Simulation summary

compound	space group	experiment	theory	calculated electronic band gap [eV]
cubic O2Sn	#205	O2Sn (rutile, P42/mnm): band gap = 3.7 eV	G0W0 with spin-orbit coupling	2.91
Mg2AlTaO6	R3	-	HSE06	6.16
Rb2HfO3	P21/m	-	r²SCAN0	5.29
CuTa3	#223	-	r2SCAN	0.00